Computed values

Formula, Space group, Functional, Result
orthorhombic Li4Sr2PbSn, #25, DFT (r2SCAN), ε2^inter(3 eV) 10; ε2^inter(5 eV) 3.5
trigonal Np2AmO6, #164, DFT (r2SCAN), magnetization 1.08 T; spin polarization P at the Fermi energy 100 %
hexagonal Nb6FeSn2, #189, DFT (r2SCAN), distance between the nearest niobium and iron atoms 2.49 angstrom; distance between the nearest niobium and tin atoms 2.86 angstrom
rhombohedral Li4Fe3AlO8, #166, r2SCAN+U, E_f -2.19 eV/atom